With HSE06, we obtain for an intermetallic YRhBi2(100) slab (No. 129) (11.3 Å slab) a calculated band gap of 0.00 eV. Calculations on substitutional In on the Sn site (InSn) in intermetallic Pd8AuSn2 (No. 2) (1/6 substitution) with HSE06 (remark: doubtful: it includes the strain energy of another functional's geometry) yield a substitution energy of 0.10 eV. Calculations on copper zinc gallium selenide (CuZnGaSe3) (No. 8) with HSE06 yield a lattice constant a of 13.23 Å, a lattice constant b of 3.988 Å, a lattice constant c of 5.673 Å, a density of 5.349 g/cm³, a mean distance to the nearest neighbour of 2.413 Å and a β of the conventional cell of 115.4 °. Calculations on substitutional Fe on the Mn site (Fe_Mn) in Mn2 O7 P1 V1 (No. 8) (1/8 substitution) with r2SCAN+rVV10 yield a net spin moment of the cell of 39 μB and a largest spin moment on one atom of 4.204 μB. Calculations on a neutral Br vacancy (VBr) in Br1 P1 Zn2 (No. 115) (supercell size: 32 atoms) with r2SCAN+D3(BJ)-ATM yield a net spin moment of the cell of 0.995 μB and a largest spin moment on one atom of 0.027 μB. With rVV10, we obtain for a 2D sheet of Bi1 H1 O6 Se2 (No. 36) (2 ML) (remark: doubtful) an ionization energy of 5.73 eV. With PET-OMat-S (machine-learned potential), we obtain for intermetallic RuCo4InGa2 (No. 139) a volume of 12.9 Å³/atom. With HSE06, we obtain for a neutral Mo vacancy (VMo) (site 4 of 4) in intermetallic NbMo15 (No. 221) (Nb-rich environment, 32 atoms per supercell) (remark: doubtful: it includes the strain energy of another functional's geometry) a defect formation energy of 3.73 eV. Calculations on a neutral Ca vacancy (VCa) in intermetallic Sr2CaIr (No. 62) (pure-element reservoirs, 32-atom supercell) with HSE06 (remark: doubtful: it includes the strain energy of another functional's geometry) yield a defect formation energy of 1.96 eV. Calculations on a neutral Ga-on-P antisite defect (GaP) (site 2 of 2) in Ga4 P3 Sb1 (No. 121) (pure-element reservoirs, 32-atom supercell) with HSE06 (remark: doubtful: it includes the strain energy of another functional's geometry) yield a defect formation energy of 2.32 eV. Calculations on a neutral Mn interstitial in SrB2MnO6 (R-3) (40-atom cell) with PBEsol+DMFT yield a largest lasting moment of a d shell in the paramagnet of 4.774 μB and a largest instantaneous moment of a d shell of 4.796 μB. With r2SCAN, we obtain for Au substituting for Ag (7-fold site) in LaAg8Te6 (R-3) (1 in 16) a density of states within about 0.4 eV of the Fermi level of 0.391 states/eV per atom. With LDA, we obtain for intermetallic HfWZn4 (No. 216) (remark: doubtful: the average over energy may be far from the value at the Fermi level itself, and can even change the other way) a density of states within about 0.4 eV of the Fermi level of 0.652 states/eV per atom. Calculations on an intermetallic Pd4Au5(110) slab (No. 139) (12.0 Å slab) with HSE06 (remark: doubtful: it includes the strain energy of another functional's geometry) yield a surface energy of 1.18 J/m2. With HSE12, we obtain for substitutional O on the N site (ON) (5-fold site) in calcium manganese nitride (Ca3MnN3) (No. 63) (1/12 substitution) a calculated widest gap near the Fermi level of 1.420 eV, a calculated gap between filled and empty levels of 1.420 eV, a net spin moment of the cell of 1 μB and a largest spin moment on one atom of 3.048 μB. With PBEsol, we obtain for an Al2 As2 Ga1 P1(010) slab (No. 44) (17.8 Å slab) an electron affinity of 4.38 eV.